Calculated properties

| formula | symmetry | case | method | result | experimental value |
|---|---|---|---|---|---|
| HgBa$_{2}$As$_{2}$ | Ibam, No. 72 | - | r2SCAN+rVV10 | crystal density 6.36 g/cm^3; ΔE vs. competing phases 52 meV/atom; cohesive energy per atom 3.30 eV atom⁻¹ | - |
| Fe$_{3}$MnCs$_{4}$O$_{8}$ | P2$_{1}$/m, No. 11 | - | HSE06 hybrid DFT | crystal density 4.86 g/cm^3; ΔE vs. competing phases 47 meV/atom | - |
| Cr$_{9}$Cd$_{3}$S$_{16}$ | P-4m2, No. 115 | - | r2SCAN meta-GGA | crystal density 4.09 g/cm^3; cohesive energy per atom 3.93 eV atom⁻¹ | - |
| Al$_{2}$SiTe | I-42d, No. 122 | - | r2SCAN+rVV10 | crystal density 3.32 g/cm^3; ΔE vs. competing phases 41 meV/atom; cohesive energy per atom 3.88 eV atom⁻¹ | - |
| Cr$_{2}$AgNa$_{2}$O$_{8}$ | P2$_{1}$/c, No. 14 | - | r2SCAN+U | crystal density 3.39 g/cm^3; ΔE vs. competing phases 39 meV/atom | - |
| ZrTiO4 | Cmmm | - | r2SCAN meta-GGA | crystal density 4.84 g/cm^3; ΔE vs. competing phases 79 meV/atom; cohesive energy per atom 7.08 eV atom⁻¹ | ZrTiO4 (orthorhombic, Pbcn): density 5.15 g/cm³ (theoretical density from unit cell) |
| W$_{2}$InYN$_{6}$ | C2, No. 5 | NM calculation | r2SCAN meta-GGA | crystal density 7.65 g/cm^3; cohesive energy per atom 5.77 eV atom⁻¹; electronic DOS g(E$_{F}$) 0.059 per eV per atom | - |
| Li$_{2}$C$_{2}$O$_{4}$·10H$_{2}$O | P-1, No. 2 | - | r2SCAN+rVV10 | crystal density 1.55 g/cm^3; ΔE vs. competing phases 30 meV/atom; cohesive energy per atom 3.96 eV atom⁻¹ | - |